Simulation summary

* 3C-SiC (F-43m), +5.4% shear strain between [001] and [110]: DFT-PBEsol mean electron mass 0.29 electron masses [expt.: unstrained SiC (zincblende, F-43m): electron mass 0.31 m_e]
* BeHgS2 (#160): LAK mean electron mass 0.19 electron masses
* ScCuS2 (P3m1): rev-vdW-DF2 mean electron mass 0.74 electron masses
* carobbiite (FK): DFT-PBEsol mean electron mass 0.54 electron masses
* T2-Al2C2Mg, +1% [11-20] uniaxial strain: DFT-PBE mean electron mass 0.36 electron masses
* Al3BN4 (#8): DFT-PBEsol mean electron mass 0.46 electron masses
* TiSiC2 (P3m1), +2.25% uniaxial strain along [11-20], other dimensions held: DFT-PBEsol mean electron mass 0.27 electron masses
* Al3AsSb2 (#156), +3% strain along [0001], no Poisson relaxation: LAK mean electron mass 0.12 electron masses
* ordered Mg0.5Zn0.5Se (#166): DFT-PBEsol (remark: doubtful: the gap is so narrow that the bands may be inverted) mean electron mass 0.22 electron masses
* BiCs3 (#225): DFT-PBE mean electron mass 0.13 electron masses
* zinc-blende GaP (F-43m), +0.8% biaxial strain in the (001) plane: revTPSS mean electron mass 0.31 electron masses [expt.: unstrained GaP (zincblende, F-43m): electron mass 0.35 m_e (X minimum)]
* KLaO2 (#166): rSCAN mean electron mass 0.82 electron masses
* YScGaN3 (P3m1): LAK mean electron mass 0.41 electron masses
* orthorhombic BaI2 (#62): DFT (LDA) mean electron mass 0.52 electron masses
* ordered In0.5Al0.5P (#115), biaxially strained by +0.8% in the (100) plane: GLLB-SC mean electron mass 0.33 electron masses
* zinc-blende AlP (F-43m): DFT-PBEsol mean electron mass 0.32 electron masses
* Si2P2O (Cmc21): DFT-PBEsol mean electron mass 0.41 electron masses
* GeNNaO (#160): SCAN mean electron mass 0.34 electron masses
* Al3NP2 (#36): optB88-vdW (remark: doubtful) mean electron mass 0.37 electron masses
* fluorite CdF2 (#225), under biaxial strain of +2.4% in the (001) plane, other dimensions fixed: DFT-PBEsol mean electron mass 0.37 electron masses [expt.: unstrained CdF2 (Fm-3m): electron mass 0.4 m_e]
* ceria (CeO2) (#225), biaxially strained by +0.75% in the (001) plane: DFT (LDA) (remark: doubtful) mean electron mass 3.42 electron masses
* FLi (#225), +1.5% strain along [001], no Poisson relaxation: DFT-r2SCAN mean electron mass 0.85 electron masses
* zinc-blende InP (#216), -1.2% [111] uniaxial strain: DFT-PBE mean electron mass 0.04 electron masses [expt.: unstrained InP (cubic, F-43m): electron mass 0.08 m_e]
* B2NP (#156), biaxially strained by +0.75% in the (0001) plane: DFT (LDA) mean electron mass 0.40 electron masses
* ordered Mg0.5Zn0.5O (#186): DFT-PBEsol mean electron mass 0.24 electron masses
* rutile GeO2 (P42/mnm): PBE+D3 mean electron mass 0.22 electron masses
* zinc-blende BP: DFT-PBE mean electron mass 0.31 electron masses [expt.: electron mass 0.67 m_e (zincblende, 300 K)]
* LiISe3 (P63): PBEsol+D3 (remark: doubtful) mean electron mass 0.59 electron masses
* ordered Sn0.5Si0.5O2 (#82), -1.2% [001] uniaxial strain: DFT-r2SCAN mean electron mass 0.59 electron masses
* Ga2AlN3 (I-4m2): DFT (LDA) mean electron mass 0.23 electron masses
* zinc-blende ZnS (F-43m): DFT-PBEsol mean electron mass 0.17 electron masses [expt.: electron mass 0.34 m_e (zincblende, average mass at zone centre)]
* GaBNP (P3m1), +2.4% biaxial strain in the (0001) plane: TPSS mean electron mass 0.21 electron masses